Calculated properties

Crystal, System, Method, Remark, Result
interstitial H near the interface of Al2O3 on cation-terminated In0.5Ga0.5As(001), "0.6 Å into the amorphous Al2O3 from interface 1, the upper cation-terminated (001) face of In0.5Ga0.5As against Al2O3, bonded to 1 O at charge +1, bonded to 1 O at charge -1", HSE06 hybrid DFT, "one site in one model; includes a wider rearrangement of the stack; the H stays a proton, with its electrons on the stack's own atoms; not converged with the cell's size; this method missed its lab check", effective correlation energy U (charge 0) -1.02 eV
interstitial H near the interface of Al2O3 on As-terminated GaAs(001), "8.8 Å into the GaAs from interface 1, the upper As-terminated (001) face of GaAs against Al2O3, bonded to 1 As + 1 Ga at charge +1, bonded to 1 Ga at charge -1", TASK, one site in one model; the same calculation in HSE06 missed its lab check, effective correlation energy U (charge 0) -0.97 eV
interstitial O near the interface of amorphous Al2O3 on amorphous InGa3Zn2O8, "3.6 Å into the amorphous Al2O3 from interface 1, bonded to 1 Al + 1 O at charge +1, bonded to 4 Al at charge -2", HSE06 hybrid DFT, one site in one model; this method missed its lab check, effective correlation energy U (charge 0) 1.27 eV; effective correlation energy U (charge -1) -0.21 eV
O vacancy near an interface of the Hf0.5Zr0.5O2/SiO2/Si(001) stack, "1.1 Å into the amorphous Hf0.5Zr0.5O2 from interface 2, the first interface of SiO2 with Hf0.5Zr0.5O2, at a site bonded to 1 Hf + 2 Zr", r2SCAN meta-GGA, one site in one model; not converged with the cell's size; a lower structure may be missing; the same calculation in HSE06 missed its lab check, effective correlation energy U (charge +1) 0.11 eV
As-vacancy defect close to the HfO2-on-GaAs(001) interface (GaAs termination: Ga), "4.7 Å from interface 1 toward the GaAs bulk, top cation-terminated (001) GaAs/HfO2 boundary, bonds to 4 Ga", TASK, one site in one model; the defect moves or rebonds away from this site; not converged with the cell's size; the same calculation in HSE06 missed its lab check, effective correlation energy U (charge -1) 0.52 eV; effective correlation energy U (charge -2) -0.55 eV
Ga vacancy (V_Ga) near the heterojunction of pseudomorphic Al0.25Ga0.75N with GaN(0001), "4.2-Å depth in GaN relative to interface 2, (000-1) (N-polar) GaN face adjoining Al0.25Ga0.75N, bonded to 4 N atoms", TASK, one site in one model; the same calculation in HSE06 missed its lab check, effective correlation energy U (charge -1) 0.43 eV; effective correlation energy U (charge -2) 0.43 eV
Te on Si's site near the interface of pseudomorphic Si0.75Ge0.25 on Si(001), "in Si0.75Ge0.25, 2.1 Å from interface 1, bonded to 4 Si atoms", TASK, one site in one model; includes a wider rearrangement of the stack; the same calculation in HSE06 missed its lab check, effective correlation energy U (charge +1) 0.28 eV
interstitial O near the interface of SiO2 on 4H-SiC(11-20), "7.4 Å into the 4H-SiC from interface 2, bonded to 1 C + 2 Si at charge +2, bonded to 4 Si at charge -2", TASK, one site in one model; the same calculation in HSE06 missed its lab check, effective correlation energy U (charge +1) 0.45 eV; effective correlation energy U (charge 0) 3.40 eV
interstitial H near the interface of amorphous HfO2 on monolayer WSe2, "5.6 Å into the amorphous HfO2 from interface 2, bonded to 1 O at charge +1, bonded to 3 Hf at charge -1", TASK, one site in one model; the same calculation in HSE06 missed its lab check, effective correlation energy U (charge 0) -4.04 eV
near-interface V_Ga at SiO2/GaN(1-100), "in GaN, 4.3 Å from interface 2, bonded to 4 N atoms", r2SCAN meta-GGA, one site in one model; the same calculation in HSE06 missed its lab check, effective correlation energy U (charge -1) 0.48 eV; effective correlation energy U (charge -2) 0.53 eV
substitutional C on the Si site near the Al2O3/4H-SiC(0001) interface, "Si face ((0001)) of 4H-SiC in contact with Al2O3, interface 1, 1.0 Å in on the 4H-SiC side, 3 C + 1 O neighbours bonded", r2SCAN meta-GGA, one site in one model; includes a wider rearrangement of the stack; the same calculation in HSE06 missed its lab check, effective correlation energy U (charge +1) 0.04 eV; effective correlation energy U (charge 0) 3.50 eV
O interstitial near the Al2SiO5/GaN(0001) interface, "1.3 Å on the Al2SiO5 side of interface 2 (N-face GaN(000-1)/a-Al2SiO5), bonded to 2 Al + 1 Si at charge +2 and to 3 Al at charge -2", TASK, one site in one model; includes a wider rearrangement of the stack; the defect moves or rebonds away from this site; its depth differs with its charge; the same calculation in HSE06 missed its lab check, effective correlation energy U (charge -1) -1.71 eV
O-vacancy defect near the HfO2(100) (orthorhombic)/SiO2 (amorphous) interface, "d = 3.0 Å from interface 1 into a-SiO2, local coordination 2 × Si", TASK, one site in one model; the same calculation in HSE06 missed its lab check, effective correlation energy U (charge +1) 0.08 eV
oxygen interstitial near the heterointerface of an amorphous HfO2 film on amorphous InGaZnO4, "1.1 Å into the amorphous HfO2 from interface 2, bonded to 1 Hf + 1 O + 1 Zn at charge +2, bonded to 3 Hf at charge -2", HSE06 hybrid DFT, one site in one model; this method missed its lab check, effective correlation energy U (charge -1) -1.05 eV
O vacancy near an interface of the HfO2/SiO2/Si(001) stack, "a-SiO2, 0.8 Å from interface 3, the 2nd SiO2/HfO2 interface, 2 Hf + 1 Si nearest neighbours", r2SCAN meta-GGA, one site in one model; the defect moves or rebonds away from this site; not converged with the cell's size; the same calculation in HSE06 missed its lab check, effective correlation energy U (charge +1) -1.32 eV
Si-site vacancy close to the SiO2/Si0.5Ge0.5(001) interface with relaxed Si0.5Ge0.5, "1.8 Å into the Si0.5Ge0.5 from interface 2, at a site bonded to 1 Ge + 1 O + 2 Si", TASK, one site in one model; the defect moves or rebonds away from this site; includes a wider rearrangement of the stack; not converged with the cell's size; the same calculation in HSE06 missed its lab check, effective correlation energy U (charge +1) 0.35 eV; effective correlation energy U (charge 0) 0.33 eV
oxygen interstitial in low-density a-InGaZnO4 with a density of 5.24 g cm⁻³, "at a site where it rests at charge 0 as a peroxide ion, with O bonded to Zn at 1.96 Å, Zn at 2.10 Å, In at 2.23 Å, and O bonded to Zn at 2.01 Å, In at 2.32 Å", HSE06 hybrid DFT, "a learned potential made the glass; not checked against measurements, and a related check on crystals missed; a single hole may be bound too weakly; one site in one model; a lower form exists", effective correlation energy U -0.88 eV
Al vacancy near the interface of Si3N4 on polar Al0.25Ga0.75N surfaces, "5.8 Å deep in Al0.25Ga0.75N, measured from interface 1 (metal-polar (0001) face of Al0.25Ga0.75N against Si3N4), 4 N neighbours", TASK, one site in one model; the defect moves or rebonds away from this site; the same calculation in HSE06 missed its lab check, effective correlation energy U (charge +3) 0.82 eV
an O vacancy near the interface of SiO2 on Si3N4 (model 2), "5.4 Å into the amorphous SiO2 from interface 1, at a site bonded to 2 Si", TASK, one site in one model; the carrier is trapped on other atoms nearby; its rebonding leaves an atom further out short of a bond; the same calculation in HSE06 missed its lab check, effective correlation energy U (charge +1) -1.28 eV
Zn_Hf point defect close to the interface of amorphous HfO2 on amorphous InGaZn4O7, "d = 5.9 Å from interface 1 into a-HfO2, local coordination 6 × O", HSE06 hybrid DFT, one site in one model; includes a wider rearrangement of the stack; involves a charge at which the stack's own anions bond to each other; not converged with the cell's size; this method missed its lab check, effective correlation energy U (charge -1) -0.90 eV
Si_Al point defect close to the interface of amorphous Al2O3 on amorphous SiO2, "d = 1.0 Å from interface 2 into a-Al2O3, local coordination 4 × O", TASK, one site in one model; the same calculation in HSE06 missed its lab check, effective correlation energy U (charge 0) -0.92 eV
silicon monovacancy near the interface of Si2N2O with the (001) face of silicon, "2.1 Å into the Si from interface 2, at a site bonded to 4 Si", TASK, one site in one model; the same calculation in HSE06 missed its lab check, effective correlation energy U (charge +1) 0.35 eV; effective correlation energy U (charge 0) 1.16 eV
O vacancy near the amorphous HfO2/amorphous Al2O3 interface, "d = 5.5 Å from interface 1 into a-HfO2, local coordination 3 × Hf", HISS, one site in one model; not converged with the cell's size; a lower structure may be missing; the same calculation in HSE06 missed its lab check, effective correlation energy U (charge +1) -0.44 eV
In-vacancy defect near the interface of pseudomorphically strained In0.5Ga0.5As on InP(001), "in InP, 6.7 Å from interface 1, bonded to 4 P atoms", HISS, one site in one model; the defect moves or rebonds away from this site; the same calculation in HSE06 missed its lab check, effective correlation energy U (charge +2) -0.69 eV; effective correlation energy U (charge +1) 1.34 eV
interstitial H near the interface of Si3N4 on GaN(1-100), "0.0 Å into the GaN from interface 2, bonded to 1 N at charge +1, bonded to 1 Si at charge -1", HSE06 hybrid DFT, "one site in one model; the defect moves or rebonds away from this site; the H stays a proton, with its electrons on the stack's own atoms; its depth differs with its charge; this method missed its lab check", effective correlation energy U (charge 0) -1.25 eV
O vacancy near the amorphous SiO2/β-Ga2O3(010) interface, "5.3 Å into the β-Ga2O3 layer from interface 1, site with 3 gallium neighbours", TASK, one site in one model; the same calculation in HSE06 missed its lab check, effective correlation energy U (charge +1) -0.46 eV
an interstitial O2 molecule in amorphous In-Ga-Zn oxide (In:Ga:Zn = 3:1:2), mean over sites beside voids, DD-PBE0, "a learned potential made the glass; not checked against measurements, and a related check on crystals missed", effective correlation energy U 0.15 eV
As-vacancy defect near the interface of pseudomorphically strained Al0.25Ga0.75As on GaAs(001), "5.0 Å from interface 1 on the Al0.25Ga0.75As side, at a site with 1 Al and 3 Ga nearest neighbours", TASK, one site in one model; the defect moves or rebonds away from this site; includes a wider rearrangement of the stack; not converged with the cell's size; the same calculation in HSE06 missed its lab check, effective correlation energy U (charge -2) -0.36 eV
O vacancy near the amorphous La2O3/amorphous HfO2 interface, "site in the amorphous La2O3 film, 0.5 Å off interface 1, bonds to 1 hafnium and 3 lanthanum", TASK, one site in one model; a lower structure may be missing; the same calculation in HSE06 missed its lab check, effective correlation energy U (charge +1) 0.37 eV
O vacancy near the interface of SiO2 on polar Al0.25Ga0.75N surfaces, "4.7 Å deep in a-SiO2 on N-face Al0.25Ga0.75N (000-1), interface 2, 2 Si neighbours", TASK, one site in one model; its rebonding leaves an atom further out short of a bond; the same calculation in HSE06 missed its lab check, effective correlation energy U (charge +1) -1.23 eV
interstitial hydrogen near the interface between Si3N4 and Si(111), "0.9 Å inside a-Si3N4 from interface 1, N coordination number 1 (q = +1) and 1 (q = -1)", TASK, "one site in one model; the H stays a proton, with its electrons on the stack's own atoms; the same calculation in HSE06 missed its lab check", effective correlation energy U (charge 0) -0.83 eV
interstitial H near the interface of pseudomorphic Ge on Si(001), "0.0 Å into the Si from interface 1, bonded to 1 Ge + 1 Si at charge +1, bonded to 1 Si at charge -1", TASK, one site in one model; the same calculation in HSE06 missed its lab check, effective correlation energy U (charge 0) -0.40 eV